DFT results

Compound, Symmetry, Case, Theory, Remark, Result
4H-SiC, -, "defect pair of a substitutional As impurity at the Si site and a substitutional Cl impurity at the C site, on the hexagonal C and hexagonal Si sites, magnetic moment 0 μB in the +2 charge state and 1 μB in the +1 state, metastable configuration at charge +2", HISS, "other motions may carry the capture; the carrier moves to other atoms on the way, and a lower barrier may exist; depends on the cell's size; such barriers missed their lab check, and real ones can be far lower", Marcus capture barrier (electron capture at charge +2) 0.10 eV
low quartz (SiO₂), -, "defect pair of a substitutional Zr impurity at the Si site and an O monovacancy, net spin moment: 0 μB for charge +2, 1 μB for charge +1, metastable defect configuration for charge +1", r²SCAN, "it has rearranged away from the named sites; one charge is never the lowest (negative U); an unsure charge correction; one vibration describes it poorly; such barriers missed their lab check, and real ones can be far lower", Marcus capture barrier (hole capture at charge +1) 0.74 eV
C-type Y₂O₃, -, "substitutional Si impurity at the Y site, Y site type: 6 × O at mean 2.28 Å, spin polarization 1 μB at q = 0 and 0 μB at q = -1, metastable minimum used for q = 0", HSE06, "it has rearranged away from the named sites; one charge is never the lowest (negative U); the host also self-traps holes; such barriers missed their lab check, and real ones can be far lower", Marcus capture barrier (hole capture at charge -1) 0.90 eV
beta-Ga2O3, C2/m, "Se on O's site, on the O site with 4 Ga neighbours at a mean 2.01 Å, net spin 0 μB at charge +4 and 1 μB at charge +3, in a metastable form at charge +3", HISS, "it has rearranged away from the named sites; one charge is never the lowest (negative U); an unsure charge correction; the host also self-traps holes; from an extrapolated curve; such barriers missed their lab check, and real ones can be far lower", Marcus capture barrier (hole capture at charge +3) 0.04 eV
ZrHfO₄, Pc, "substitutional Cr impurity at the Hf site, spin state with total moment 3 μB for defect charge -1 and 4 μB for defect charge -2", r²SCAN, "the host also self-traps holes; from an extrapolated curve; such barriers missed their lab check, and real ones can be far lower", Marcus capture barrier (hole capture at charge -2) 1.46 eV
β-Si₃N₄, -, "defect pair of a substitutional O impurity at the N site and a N monovacancy, N sites: CN = 3 to Si, d_avg = 1.73 Å, and CN = 3 to Si, d_avg = 1.74 Å, M = 0 μB (q = +2), 1 μB (q = +1), metastable at q = +2", HSE06, "one charge is never the lowest (negative U); the pair isn't bound at some charges; such barriers missed their lab check, and real ones can be far lower", Marcus capture barrier (electron capture at charge +2) 0.90 eV; classical capture barrier from the configuration-coordinate curves (hole capture at charge +1) 0.04 eV; Marcus capture barrier (hole capture at charge +1) 0.00 eV
monoclinic HfO2, P21/c, "Si on Hf's site next to W on Hf's site, net spin 2 μB at charge 0 and 1 μB at charge -1, in a metastable form at charge -1", DD-r²SCAN, "such barriers missed their lab check, and real ones can be far lower", Marcus capture barrier (electron capture at charge 0) 0.00 eV
AlN, -, "substitutional P impurity at the N site, spin state with total moment 1 μB for defect charge +1 and 0 μB for defect charge 0", DD-r²SCAN, "such barriers missed their lab check, and real ones can be far lower", Marcus capture barrier (hole capture at charge 0) 0.10 eV
Si, -, "defect pair of a Zn substitutional and C in an interstitial position, net spin moment: 0 μB for charge 0, 1 μB for charge -1, metastable defect configuration for charge -1", r²SCAN, "it has rearranged away from the named sites; the same atoms are lower as another defect; one charge would lose its carrier to a band; such barriers missed their lab check, and real ones can be far lower", Marcus capture barrier (electron capture at charge 0) 0.09 eV
GaN, -, "defect pair of a substitutional In impurity at the Ga site and a substitutional Zn impurity at the Ga site, spin state with total moment 1 μB for defect charge 0 and 0 μB for defect charge -1", r²SCAN, "such barriers missed their lab check, and real ones can be far lower", Marcus capture barrier (hole capture at charge -1) 0.00 eV
bixbyite In2O3, Ia-3, "Mg on In's site, on the In site with 6 O neighbours at a mean 2.19 Å, net spin 1 μB at charge 0 and 0 μB at charge -1, in a metastable form at charge -1", r²SCAN, "the same atoms are lower as another defect; from an extrapolated curve; such barriers missed their lab check, and real ones can be far lower", Marcus capture barrier (electron capture at charge 0) 0.19 eV
C, Fd-3m, "N substitutional, spin state with total moment 0 μB for defect charge +1 and 1 μB for defect charge 0", DD-r²SCAN, "other motions may carry the capture; the carrier changes its orbital on the way; such barriers missed their lab check, and real ones can be far lower", Marcus capture barrier (electron capture at charge +1) 0.11 eV; Marcus capture barrier (hole capture at charge 0) 0.75 eV
tetragonal rutile SnO₂, -, "substitutional Hg impurity at the Sn site, spin state with total moment 2 μB for defect charge 0 and 1 μB for defect charge -1", HISS, "such barriers missed their lab check, and real ones can be far lower", Marcus capture barrier (electron capture at charge 0) 0.41 eV; classical capture barrier from the configuration-coordinate curves (hole capture at charge -1) 0.48 eV; Marcus capture barrier (hole capture at charge -1) 0.37 eV